DFT results

[r²SCAN+rVV10] (101)-oriented alpha-cristobalite SiO₂ with 4.9 Q3 Si-OH surface sites per nm², band of the Si-O stretch of OH bonded to Si (mixed with the motion of the slab's own bonds; bend of OH bonded to Si; the higher in wavenumber of 2 such; 2 modes per cell) at the reacting site after the step O-H* + SiMe2(NMe2)2 → O-SiMe2(NMe2)* + HNMe2, in-plane cell area of 1.6 nm² (remark: not checked against measurements; the product may have lower forms): IR intensity per cell with the field normal to the surface = 85 km/mol
[PBEsol on HSE06 geometries] C-type yttrium oxide, complex formed by an Al-on-Y substitution and an Al-on-Y substitution (Al_{Y}–Al_{Y}), charge +1, spin 1/2, on the Y site with 6 O at a mean 2.28 Å and the Y site with 6 O at a mean 2.28 Å, about C1 symmetry, nucleus: Y with 6 O at 2.22 to 2.38 Å, 4.68 Å from the atom with the most spin (remark: a lower, rearranged state exists; the isotropic part lacks core polarization): isotropic HFCC of ⁸⁹Y = -1.13 MHz, ⁸⁹Y dipolar hyperfine coupling constant T (A∥ = A_iso + 2T) = -1.45 MHz
[r²SCAN+rVV10//rev-vdW-DF2] dissociation of adsorbed Al(CH₃CH(CH₂)CH₃) into adsorbed Al and adsorbed CH₃CH(CH₂)CH₃ on the Al-terminated NiAl(100) surface (remark: this method puts whole depositions too far uphill): ΔE_r (each adsorbed species calculated separately) = -0.34 eV
[ωB97X-D3(BJ)] transition state for formation of Y(SiCl₃)Cl₂ and SiCl₄ from YCl₃ and Si₂Cl₆ by homogeneous vapor-phase silylation, singlet pathway: Y-Cl distance (breaking bond) = 2.94 Å, breaking-bond Y-Cl MBO = 0.24, scissile Si–Si bond length = 2.90 Å, Mayer bond order for the silicon–silicon bond being cleaved = 0.37, length of the developing yttrium–silicon bond = 2.91 Å, Mayer's bond order for the nascent yttrium-silicon bond = 0.35
[DFT-r2SCAN] amorphous In-Ga-Zn-O (In:Ga:Zn = 2:3:1), O atom (bonded to 2 Ga and 2 Zn at 1.85 to 2.19 Å), melt-quench model no. 4, without defects (remark: such values missed their lab check; a learned potential made the glass): C_Q (e²qQ/h) of ¹⁷O = -2.07 MHz, quadrupolar asymmetry parameter η_Q = 0.61
[DFT-r2SCAN] TiAl (P4/mmm), Br trapped at a vacancy of Al, Br next to 8 Ti and 4 Al (remark: run without spin, though r2SCAN would give the crystal moments; rough, from a coarse k-mesh): defect relaxation volume = 5.3 Å^3
[r²SCAN ΔSCF] monoclinic HfO2(010) between Pt(111) electrodes, O atom (bonded to 3 Hf at 1.99 to 2.16 Å; 2.7 Å from the defect's centre; 4.4 Å into the monoclinic HfO2(010) from the electrode's outer plane) at H on O's site (1.7 Å into the monoclinic HfO2(010) from the electrode's outer plane) in a stack (remark: atoms' shifts narrowly missed their lab check; one small model of the interface; the shift's zero is unsure by a few tenths of an eV): O 1s core-level binding-energy shift ΔE_B from the mean peak position 3 to 5.5 Å from the metal in monoclinic HfO₂(010) with the defect absent = 0.00 eV
[DD-PBE0 on HSE06 geometries] α-Al2O3 (R-3c), Cd on Al's site, charge +1, spin 1, about C3 symmetry, nucleus: Al with 6 O at 1.85 to 1.98 Å, 1.88 Å from the atom with the most spin, mean of 3 alike (remark: the isotropic part lacks core polarization): isotropic ²⁷Al HFCC = -4.82 MHz, axial part b of the aluminum-27 hyperfine interaction (A∥ = A_iso + 2b) = 0.56 MHz
[HSE06 (relaxed in HSE06)] N_O defect in a-In-Ga-Zn-O with a cation ratio of In:Ga:Zn = 3:1:2, O site, original bond lengths Zn–O 1.93 Å, In–O 2.17 Å, Zn–O 2.22 Å, In–O 2.26 Å (remark: a learned potential made the glass; not checked against measurements, and a related check on crystals missed; one site in one model; includes a lasting rearrangement of the glass): effective correlation energy U = 0.01 eV
[harmonic transition-state theory on rev-vdW-DF2] the reaction Ru(C2H5)Cp(CO)2* → Ru(cyclo[CCHCHCHCH])(C2H5)(CO)2* + H* on Ru(0001) precovered with 5.0 O per nm², 1.59 nm² cell (remark: this method missed its lab check on clean surfaces' barriers; may be too fast, as any rise to the separated fragments isn't counted): log₁₀ of the forward rate constant k_f (s⁻¹) at 200 °C = 8.5, log₁₀ of the forward rate constant k_f (s⁻¹) at 300 °C = 9.1, log₁₀ of the forward rate constant k_f (s⁻¹) at 400 °C = 9.6
[r²SCAN molecular dynamics] pristine (100) facet of TiN, one impact of a neutral 50 eV Ar atom, incident at 55° from the normal, on a line that passes 1.00 Å from N at the top and 0.68 Å from Ti 0.2 Å below the top, slab at 0 K, depths below the host's highest atom, negative above it (remark: one trajectory, not a mean): projectile kinetic energy at 26 fs = 46.45 eV, projectile kinetic energy at 30.5 fs = 39.73 eV, projectile kinetic energy at 44.7 fs = 23.01 eV, projectile kinetic energy at 59.2 fs = 24.37 eV, projectile kinetic energy at 76.9 fs = 25.24 eV, projectile kinetic energy at 94.6 fs = 25.23 eV
[HSE06//r²SCAN+rVV10] Ge(100)-(2×1) + 1 H per dimer atom + 6.3 O/nm², reaction H2O(g) → O(surface) + H2(g), surface area of 1.28 nm² per cell (remark: r2SCAN+rVV10 missed its lab check on metals; a rebuilt layer, which a real surface needn't reach): ΔE_r averaged over coverage from 0 to this value = 0.04 eV
[r²SCAN (VASP)] silicon carbide (SiC) (P6₃mc), Li_i at the (0001) single Shockley SF (3,1), 4H polytype, Zhdanov notation read towards the Si face, charge state +1 (remark: not checked against measurements; uncertain by about 0.005 eV from the potential step across the fault): segregation energy E_fault − E_far for the lowest site near the polar fault's middle, with E_far taken on the side where the guest's energy is lower = 0.015 eV
[HISS] interstitial-type H defect near the boundary of non-crystalline Y₂O₃ on non-crystalline SiO₂, 3.8 Å from interface 1 in a-Y₂O₃, bonded to 1 O for q = +2 and to 3 Y for q = -1 (remark: one site in one model; includes a wider rearrangement of the stack; the H stays a proton, with its electrons on the stack's own atoms; not converged with the cell's size; a charge may be bound only by the small cell; its depth differs with its charge; the same calculation in HSE06 missed its lab check): effective correlation energy U_eff at charge state +1 = 3.65 eV
[DFT-r2SCAN] AlTa₂C (P6₃/mmc), chlorine trapped by the aluminum vacancy (remark: not checked against measurements): base-10 logarithm of the number of vacancies per host atom needed to bind half of the chlorine atoms at 100 °C = -32.5, base-10 logarithm of the number of vacancies per host atom needed to bind half of the chlorine atoms at 400 °C = -18.4, base-10 logarithm of the number of vacancies per host atom needed to bind half of the chlorine atoms at 800 °C = -11.8
[r²SCAN+rVV10] SnSSe (Se-Sn-S from the bottom) on SnSe₂ bilayer midway between AbC AbC and AbC BcA stacking, stacking sequence read from the bottom up, capital letters denote anions, lattice-matched by strain (remark: not checked against measurements): total energy relative to the AbC AbC-stacked bilayer = 22.45 meV per unit cell, interlayer spacing d (between the facing atomic planes) = 3.310 Å, electrostatic potential difference (vacuum above minus vacuum below) = -299.7 mV
[r²SCAN molecular dynamics] m-HfO₂(-111) bearing 2.3 nm⁻² terminal and 2.3 nm⁻² bridging OH, then with F substituted for OH at 3.1 nm⁻², recoil ejection of F from the surface, F sitting 1.11 Å below the top atom, 2-fold coordinated to substrate Hf, one run after a 8.337 eV kick straight out along the normal, lateral cell area 1.31 nm², 0 K (remark: the fragment may still share charge with the slab where its flight was stopped): potential energy gain after 59.38 fs = 6.34 eV
[RPBE ΔSCF on r²SCAN+rVV10 geometries] bare (110)-oriented molybdenum surface, surface Mo atom (bonded to 10 Mo, and to O of the adsorbate; 0.1 Å above the adsorbate-free surface's top heavy atom; one of 2 alike) beside intact adsorbed BuPO3H2, adsorbed at a surface density of 0.65 × 10¹⁴ per cm² (remark: its lab check passed, but had no case like this): Mo 3d5/2 binding energy (referenced to the Fermi level, calibrated to one measured line) = 227.76 eV, Mo 3d5/2 core-level shift with respect to the substrate line = -0.14 eV
[DFT-HSE06] interstitial H near the interfaces of the Hf₀.₅Zr₀.₅O₂/SiO₂/Si(001) structure, 3.1 Å into the amorphous Hf0.5Zr0.5O2 from interface 2, the first interface of SiO2 with Hf0.5Zr0.5O2, bonded to 1 O at charge +1, bonded to 2 Hf + 1 Zr at charge -1 (remark: one site in one model; one charge is only metastable; the glass itself may hold the carrier; the H stays a proton, with its electrons on the stack's own atoms; this method missed its lab check): 1D configuration coordinate offset ΔQ, charge states +1/0 = 3.8 amu^½ Å
[RPBE on r²SCAN geometries] TaTiN₂ (I4₁/amd), Si in an interstitial position (Siᵢ), alloy with an ordered atomic arrangement (remark: not checked against measurements; it pushes an atom of N off its site): Si defect formation energy (reference: elemental bulk Si) = 7.64 eV
[HSE06 on r²SCAN geometries] amorphous In-Ga-Zn-O (In:Ga:Zn = 2:1:3), Zn atom (bonded to 4 O; 3.25 Å from the defect) at an O vacancy holding two H (charge 0; as two H on metals; the missing O was bonded to 2 In and 2 Zn; nearest metals In at 2.2 Å, In at 2.2 Å, Zn at 2.4 Å, Zn at 3.1 Å and Zn at 3.1 Å) (remark: such values missed their lab check; a learned potential made the glass): C_Q (e²qQ/h) of ⁶⁷Zn = 30.5 MHz
[RPBE] interfacial diffusion of Si at the Rh(111)/α-Al₂O₃(0001) coincidence interface with Al termination, coincidence-site match of 3:1 surface cells, θ = 30°, Al₂O₃ strain -2.2%, -2.2% (remark: the same calculation in r2SCAN missed its lab check; an idealized interface; the cell's two interfaces act on each other across the thin layer): E_m(Si_Rh–V_Rh) along [-101] = 0.92 eV, E_m(Si_Rh–V_Rh) along [1-21] = 0.92 eV, migration activation energy E_m of interstitial(cy) Si parallel to [-101] = 2.14 eV, migration activation energy E_m of interstitial(cy) Si parallel to [1-21] = 2.14 eV
[DD-r²SCAN] cadmium telluride (CdTe), Bᵢ diffusion, path: the lowest for long-range travel, charge +3 (remark: not checked against measurements): lowest eigenvalue of the saddle-point elastic dipole tensor relative to the orientation-averaged ground state (positive for lattice expansion) = -7.7 eV, middle principal value of the elastic dipole difference between the transition state and the orientational average of the ground state, positive for expansion = -6.1 eV, ΔP_max, largest principal elastic dipole of the transition state after subtracting the orientation-averaged ground-state dipole (positive for dilatation of the crystal) = -2.0 eV
[DFT-HSE06] N_C defect near the polar-face SiO₂/4H-SiC interface, SiC side of interface 1 between Si-face 4H-SiC(0001) and SiO₂, depth 1.5 Å, site with bonds to 4 Si (remark: one site in one model; this method missed its lab check): effective correlation energy U_eff at charge state 0 = 0.34 eV